Calculated properties

Within SevenNet-0 (machine-learned potential), LuSc3Ga2Al2O12 (R3) (remark: doubtful: the cell and its end members may not have kept one structure) is found to have a formation energy referenced to the R3 phases of Lu2GaAlO6 and Sc2GaAlO6 of 2.173 meV per atom.